Calculations on electron-impact ion-pair formation from gas-phase TeO<sub>2</sub>Cl giving TeO<sub>2</sub>⁺ and Cl⁻ with ωB97M-V//ωB97X-D3(BJ) (remark: not checked against measurements) yield a minimum energy thermochemically required for the reaction at 0 K of 8.39 eV.
With ωB97M-V//ωB97X-D3(BJ), we obtain for the gas-phase dissociative electron attachment e⁻ + Hdmamp → CH3C(CH2)(CH3)OH + NMe2⁻ (parent molecule: 1-dimethylamino-2-methyl-2-propanol) (remark: not checked against measurements) a minimum energy thermochemically required for the reaction at 0 K of 2.91 eV.
Calculations on dissociative electron attachment to gas-phase InBr<sub>2</sub>I yielding InBr<sub>2</sub>⁻ + I with CCSD(T)//ωB97X-D3(BJ) (remark: not checked against measurements) yield a minimum energy thermochemically required for the reaction at 0 K of -0.80 eV.
Calculations on the gas-phase dissociative electron attachment e⁻ + CuCp(PF3) → Cu(PF3) + Cp⁻ with B2GP-PLYP-D3(BJ)//ωB97X-D3(BJ) (remark: not checked against measurements) yield a minimum energy thermochemically required for the reaction at 0 K of 2.28 eV.
With PBE0-D3(BJ)//ωB97X-D3(BJ), we obtain for the gas-phase ion-pair formation e⁻ + SnMe(NH2) → SnMe⁺ + NH2⁻ + e⁻ (remark: not checked against measurements) a minimum energy thermochemically required for the reaction at 0 K of 9.39 eV.
With r2SCAN-D4//ωB97X-D3(BJ), we obtain for dissociative electron ionisation of an isolated CFI<sub>3</sub> molecule into CI<sub>3</sub>⁺, atomic fluorine and 2 outgoing electrons a minimum energy thermochemically required for the reaction at 0 K of 11.55 eV.
With CCSD(T)//ωB97X-D3(BJ), we obtain for the gas-phase dissociative ionization e⁻ + SnMe2 → SnMe + CH3⁺ + 2 e⁻ (remark: not checked against measurements) a minimum energy thermochemically required for the reaction at 0 K of 12.17 eV.
Calculations on the gas-phase dissociative electron attachment e⁻ + SiH2MeCl → SiHMeCl⁻ + H with r2SCAN-D4//ωB97X-D3(BJ) (remark: not checked against measurements) yield a minimum energy thermochemically required for the reaction at 0 K of 2.28 eV.
With r2SCAN-D4//ωB97X-D3(BJ), we obtain for the gas-phase dissociative electron attachment e⁻ + Al(iPr)3 → Al(iPr)2⁻ + iPr (remark: not checked against measurements) a minimum energy thermochemically required for the reaction at 0 K of 1.75 eV.
Calculations on NO⁻ formation from Mo(CO)(NO) by gas-phase DEA with loss of neutral Mo(CO) with r2SCAN-D4//ωB97X-D3(BJ) (remark: not checked against measurements; a ground state's spin is unsure) yield a minimum energy thermochemically required for the reaction at 0 K of 2.96 eV.
Calculations on the gas-phase dissociative electron attachment e⁻ + Si(OtBu)2 → Si(OtBu) + OtBu⁻ with B2GP-PLYP-D3(BJ)//ωB97X-D3(BJ) (remark: not checked against measurements) yield a minimum energy thermochemically required for the reaction at 0 K of 3.00 eV.
With CCSD(T)//ωB97X-D3(BJ), we obtain for dissociative ionization of gaseous Ta(O)H into TaO + H⁺ + 2 e⁻ by electron impact (remark: not checked against measurements; a ground state's spin is unsure) a minimum energy thermochemically required for the reaction at 0 K of 15.96 eV.
Calculations on the gas-phase ion-pair formation e⁻ + SiH3(OiPr) → SiH3⁻ + OiPr⁺ (rearranged) + e⁻ with ωB97M-V//ωB97X-D3(BJ) (remark: not checked against measurements) yield a minimum energy thermochemically required for the reaction at 0 K of 8.87 eV.
Calculations on the gas-phase dissociative ionization e⁻ + SiF2 → SiF + F⁺ + 2 e⁻ with CCSD(T)//ωB97X-D3(BJ) (remark: not checked against measurements) yield a minimum energy thermochemically required for the reaction at 0 K of 23.95 eV.
Calculations on the gas-phase ion-pair formation e⁻ + Ga(iPr) → Ga⁺ + iPr⁻ + e⁻ with CCSD(T)//ωB97X-D3(BJ) (remark: not checked against measurements) yield a minimum energy thermochemically required for the reaction at 0 K of 8.48 eV.
With ωB97M-V//ωB97X-D3(BJ), we obtain for the gas-phase ion-pair formation e⁻ + SiMe(OMe)3 → Si(OMe)3⁺ + CH3⁻ + e⁻ (remark: not checked against measurements) a minimum energy thermochemically required for the reaction at 0 K of 10.13 eV.
With PBE0-D3(BJ)//ωB97X-D3(BJ), we obtain for the gas-phase dissociative electron attachment e⁻ + BMe2(SiCl3) → BMe(SiCl3) + CH3⁻ (remark: not checked against measurements) a minimum energy thermochemically required for the reaction at 0 K of 4.33 eV.
With r2SCAN-D4//ωB97X-D3(BJ), we obtain for the gas-phase ion-pair formation e⁻ + WCp(CO)(NO) → WCp(NO)⁻ + CO⁺ + e⁻ (remark: not checked against measurements; a ground state's spin is unsure) a minimum energy thermochemically required for the reaction at 0 K of 15.20 eV.
With B2GP-PLYP-D3(BJ)//ωB97X-D3(BJ), we obtain for the gas-phase dissociative ionization e⁻ + Ir(C5Me5)(C2H4)2 → Ir(C5Me5)(C2H4)⁺ + C2H4 + 2 e⁻ (remark: not checked against measurements) a minimum energy thermochemically required for the reaction at 0 K of 8.30 eV.
Calculations on the gas-phase dissociative electron attachment e⁻ + BMe2(OSiMe3) → BMe2 + OSiMe3⁻ with PBE0-D3(BJ)//ωB97X-D3(BJ) (remark: not checked against measurements) yield a minimum energy thermochemically required for the reaction at 0 K of 3.47 eV.
With r2SCAN-D4//ωB97X-D3(BJ), we obtain for the electron-attachment-induced cleavage of vapor-phase C<sub>2</sub>H<sub>5</sub>I into neutral C<sub>2</sub>H<sub>5</sub> and the atomic iodine anion (parent molecule: iodoethane) (remark: not checked against measurements) a minimum energy thermochemically required for the reaction at 0 K of -0.82 eV.
With PBE0-D3(BJ)//ωB97X-D3(BJ), we obtain for dissociative ionization of gaseous AlCl<sub>2</sub> into AlCl + Cl⁺ + 2 e⁻ by electron impact (remark: not checked against measurements) a minimum energy thermochemically required for the reaction at 0 K of 16.08 eV.
With ωB97M-V//ωB97X-D3(BJ), we obtain for the gas-phase dissociative ionization e⁻ + InH(NMe2)2 → In(NMe2)2 + H⁺ + 2 e⁻ (remark: not checked against measurements) a minimum energy thermochemically required for the reaction at 0 K of 16.47 eV.
With CCSD(T)//ωB97X-D3(BJ), we obtain for FeCl⁻ formation from gaseous FeCl(CO) by electron-induced dipolar dissociation with loss of CO⁺ (remark: not checked against measurements) a minimum energy thermochemically required for the reaction at 0 K of 13.92 eV.